{"compound": "NaF", "space_group": "F-43m", "method": "r2SCAN", "formation energy [eV/atom]": -2.8, "experiment": "NaF (Fm-3m): formation enthalpy -574 kJ/mol, or -2.97 eV/atom (298 K)"}
{"compound": "CdBeSe2", "space_group": "Pna2_1", "method": "DD-r2SCANH with spin-orbit coupling", "calculated band gap [eV]": 3.2}
{"compound": "Sc2MgGa2", "space_group": "P4/mbm", "method": "r2SCAN", "shear modulus [GPa]": 50, "Young's modulus [GPa]": 122}
{"compound": "Li2SnN2", "space_group": "I-42d", "method": "HSE06", "calculated band gap [eV]": 2.3}
{"compound": "Y3PtO", "space_group": "Cmcm", "method": "r2SCAN+rVV10", "formation energy [eV/atom]": -1.8}
{"compound": "Y3C2 (0001) surface", "space_group": "P-3m1", "method": "r2SCAN+rVV10", "work function [eV]": 3.7}
{"compound": "Sr3CrN3", "space_group": "P63/m", "system": "(10-11) surface, no spin", "method": "r2SCAN", "work function [eV]": 2.5}
{"compound": "Er2CuAl", "space_group": "Fm-3m", "method": "r2SCAN+rVV10", "remark": "4f moments left out", "magnetic moment [μB/atom]": 0.0}
{"compound": "KGd2CuS4", "space_group": "Cmcm", "method": "r2SCAN", "shear modulus [GPa]": 33, "Young's modulus [GPa]": 82}
{"compound": "FeGa (10-11) surface", "space_group": "R-3m", "method": "r2SCAN", "surface energy [J/m2]": 1.5}
{"compound": "Mg8Hg4Zn4SeS15", "space_group": "Cm", "method": "r2SCANh", "volume [Å³/atom]": 23}
{"compound": "HfZrO", "space_group": "P3m1", "method": "r2SCAN", "density [g/cm³]": 10.08, "energy above competing phases [meV/atom]": 72, "cohesive energy [eV/atom]": 6.85, "states at Fermi level [per eV per atom]": 0.24}